First-principles data

Crystal; Symmetry; Case; Method; Remark; Result
Fe6AlGe; P-6m2; -; PBEsol+DMFT; -; "maximum long-time d-shell magnetic moment in the paramagnetic phase 1.585 μB; instantaneous d-shell moment (maximum over sites) 2.241 μB"
intermetallic Mn2Co5; C2/m; -; PBEsol+DMFT; -; "maximum long-time d-shell magnetic moment in the paramagnetic phase 0.634 μB; instantaneous d-shell moment (maximum over sites) 2.133 μB; quasiparticle mass enhancement 1.879"
V4GeSiN2; P-6m2; -; PBEsol+DMFT; -; "maximum long-time d-shell magnetic moment in the paramagnetic phase 0.294 μB; instantaneous d-shell moment (maximum over sites) 1.843 μB; quasiparticle mass enhancement 1.319"
FeAsO4; C2; neutral vacancy on the iron sublattice (V_{Fe}), supercell of 24 atoms; PBEsol+DMFT; -; "maximum long-time d-shell magnetic moment in the paramagnetic phase 4.654 μB; instantaneous d-shell moment (maximum over sites) 4.686 μB"
intermetallic Sc2Pt9Ni; P4/mmm; tantalum atom occupying a scandium lattice site (Ta_{Sc}), site fraction 1/4; PBEsol+DMFT; -; "maximum long-time d-shell magnetic moment in the paramagnetic phase 0.597 μB; instantaneous d-shell moment (maximum over sites) 1.100 μB"
gadolinium ruthenium oxide (GdRuO4); P2_1/c; (001) surface, film thickness 7.2 Å; PBEsol+DMFT; not the ground state; "maximum long-time d-shell magnetic moment in the paramagnetic phase 0.845 μB; instantaneous d-shell moment (maximum over sites) 1.900 μB"
intermetallic Pt2Al3; P-3m1; molybdenum atom occupying a platinum lattice site (Mo_{Pt}), site fraction 1/18; PBEsol+DMFT; -; "maximum long-time d-shell magnetic moment in the paramagnetic phase 0.271 μB; instantaneous d-shell moment (maximum over sites) 1.729 μB"
hafnium titanium vanadium nitride (Hf3TiVN5); R3m; neutral antisite titanium on the hafnium sublattice (Ti_{Hf}) (site 3 of 3), supercell of 40 atoms; PBEsol+DMFT; -; "maximum long-time d-shell magnetic moment in the paramagnetic phase 0.803 μB; instantaneous d-shell moment (maximum over sites) 1.939 μB"
intermetallic CoCu; Pmma; -; PBEsol+DMFT; -; "maximum long-time d-shell magnetic moment in the paramagnetic phase 1.086 μB; instantaneous d-shell moment (maximum over sites) 1.671 μB; quasiparticle mass enhancement 3.023"
Ta2CrMn3; R-3m; Mo substituting for Ta, 1 in 8; PBEsol+DMFT; -; "maximum long-time d-shell magnetic moment in the paramagnetic phase 0.922 μB; instantaneous d-shell moment (maximum over sites) 2.220 μB"
strontium vanadium molybdenum oxide (SrV2MoO8); C2/m; -; PBEsol+DMFT; -; "maximum long-time d-shell magnetic moment in the paramagnetic phase 1.341 μB; instantaneous d-shell moment (maximum over sites) 1.934 μB"
titanium platinum silicide (Ti3Pt4Si4); C2/m; neutral vacancy on the titanium sublattice (V_{Ti}) (14-fold site), supercell of 33 atoms; PBEsol+DMFT; -; "maximum long-time d-shell magnetic moment in the paramagnetic phase 0.462 μB; instantaneous d-shell moment (maximum over sites) 1.698 μB"